Calculated properties

crystal; system; functional; remark; result
initially bare 4H-SiC(11-20) slab + 3.7 Cl nm⁻²; reaction HCl(g) → Cl(surface) + 1/2 H2(g), lateral cell area of 1.07 nm²; RPBE//r2SCAN+rVV10; r2SCAN+rVV10 missed its lab check on metals; mean reaction energy between zero coverage and this coverage -0.91 eV
Si(100) slab with I surface coverage of 5.1 atoms per square nanometre, built from the bare p(2×2) surface with buckled dimers; reaction HI(g) → I(surface) + 1/2 H2(g), lateral cell area of 1.18 nm²; RPBE//r2SCAN+rVV10; r2SCAN+rVV10 missed its lab check on metals; mean reaction energy between zero coverage and this coverage -1.39 eV
Rh(111) + 8.0 F/nm² (adsorbed on the bare surface); reaction 1/2 F2(g) → F(surface), lateral cell area of 0.75 nm²; RPBE//r2SCAN+rVV10; "r2SCAN+rVV10 missed its lab check; r2SCAN+rVV10's magnetism here may be an artefact"; "mean reaction energy between zero coverage and this coverage -2.10 eV; coverage-averaged reaction energy, 5.4 nm⁻² → this coverage -1.98 eV"
Au(100) + 3.0 Cl/nm² (adsorbed on the bare surface); reaction Cl(g) → Cl(surface), lateral cell area of 1.34 nm²; rev-vdW-DF2//r2SCAN+rVV10; r2SCAN+rVV10 missed its lab check; mean reaction energy between zero coverage and this coverage -2.72 eV
hydroxylated monoclinic ZrO2(001), with 7.5 bridging OH per nm², after adsorbing 5.6 HCl per nm²; reaction HCl(g) → HCl(surface, split or whole), 1.07 nm² cell; r2SCAN+rVV10; "not checked against measurements; a rebuilt layer, which a real surface needn't reach"; "mean reaction energy between zero coverage and this coverage -1.21 eV; coverage-averaged reaction energy, 3.7 nm⁻² → this coverage -0.62 eV"
Co(0001) + 9.5 H/nm² (adsorbed on the bare surface); reaction 1/2 H2(g) → H(surface), lateral cell area of 0.63 nm²; rev-vdW-DF2//r2SCAN+rVV10; r2SCAN+rVV10 missed its lab check; "mean reaction energy between zero coverage and this coverage -0.56 eV; coverage-averaged reaction energy, 6.3 nm⁻² → this coverage -0.60 eV"
Ge(110), with one H on each top Ge atom, after adsorbing 8.8 O per nm²; reaction O(g) → O(surface), 1.36 nm² cell; HSE06//r2SCAN+rVV10; r2SCAN+rVV10 missed its lab check on metals; mean reaction energy between zero coverage and this coverage -5.35 eV
rearranged form of bare C54-TiSi2(001), after adsorbing 3.8 F per nm²; reaction F(g) → F(surface), lateral cell area of 1.57 nm²; rev-vdW-DF2//r2SCAN+rVV10; "not checked against measurements; a rebuilt layer, which a real surface needn't reach"; mean reaction energy between zero coverage and this coverage -5.64 eV
clean hexagonal La2O3(0001) surface after substitution of 3.3 O nm⁻² by 2 Cl each; reaction O(surface) + Cl2(g) → 2 Cl(surface) + 1/2 O2(g), lateral cell area of 1.20 nm²; RPBE//r2SCAN+rVV10; "not checked against measurements; a rebuilt layer, which a real surface needn't reach"; mean reaction energy between zero coverage and this coverage -1.96 eV
Ru(10-10) + 4.4 F/nm² (adsorbed on the bare surface); reaction F(g) → F(surface), lateral cell area of 0.92 nm²; RPBE//r2SCAN+rVV10; "r2SCAN+rVV10 missed its lab check; its electronic state is in doubt; r2SCAN+rVV10's magnetism here may be an artefact"; mean reaction energy between zero coverage and this coverage -4.04 eV
diamond(100)-(2×1), with one H on each dimer atom, after adsorbing 2.0 HF per nm²; reaction HF(g) → HF(surface, split or whole), 1.01 nm² cell; HSE06//r2SCAN+rVV10; "r2SCAN+rVV10 missed its lab check on metals; a rebuilt layer, which a real surface needn't reach"; "mean reaction energy between zero coverage and this coverage 0.51 eV; coverage-averaged reaction energy, 1.0 nm⁻² → this coverage -0.27 eV"
cubic-phase TaN (100) surface, bare before adsorption, with 5.2 × 10¹⁴ O atoms/cm² adsorbed; reaction O(g) → O(surface), lateral cell area of 0.77 nm²; RPBE//r2SCAN+rVV10; "not checked against measurements; a rebuilt layer, which a real surface needn't reach; the starting surface has a lower form"; mean reaction energy between zero coverage and this coverage -6.73 eV
H-covered GaN(10-10) at a coverage of 12.2 H atoms/nm², starting from the clean surface; reaction 1/2 H2(g) → H(surface), lateral cell area of 0.99 nm²; RPA@PBEsol//r2SCAN+rVV10; not checked against measurements; mean reaction energy between zero coverage and this coverage -0.86 eV
Nb(110) + 4.3 F/nm² (adsorbed on the bare surface); reaction 1/2 F2(g) → F(surface), lateral cell area of 0.92 nm²; r2SCAN+rVV10; this method missed its lab check; "mean reaction energy between zero coverage and this coverage -5.14 eV; coverage-averaged reaction energy, 3.3 nm⁻² → this coverage -5.13 eV"
initially bare AlN(10-10), after adsorbing 2.2 Cl per nm²; reaction HCl(g) → Cl(surface) + 1/2 H2(g), 0.93 nm² cell; RPBE//r2SCAN+rVV10; not checked against measurements; mean reaction energy between zero coverage and this coverage -0.62 eV
Ag(111) + 1.2 Br/nm² (adsorbed on the bare surface); reaction 1/2 Br2(g) → Br(surface), lateral cell area of 0.86 nm²; rev-vdW-DF2//r2SCAN+rVV10; r2SCAN+rVV10 missed its lab check; mean reaction energy between zero coverage and this coverage -1.58 eV
Ir(100) + 0.9 F/nm² (adsorbed on the bare surface); reaction 1/2 F2(g) → F(surface), lateral cell area of 1.18 nm²; RPBE//r2SCAN+rVV10; r2SCAN+rVV10 missed its lab check; mean reaction energy between zero coverage and this coverage -2.35 eV
reconstructed SiO2 (α-cristobalite) (101) with NH2, after adsorbing 1.2 HCl per nm²; reaction HCl(g) → HCl(surface, split or whole), lateral cell area of 1.63 nm²; rev-vdW-DF2//r2SCAN+rVV10; "not checked against measurements; the surface is metastable, as it has a lower form"; "mean reaction energy between zero coverage and this coverage -0.86 eV; coverage-averaged reaction energy, 0.6 nm⁻² → this coverage -1.09 eV"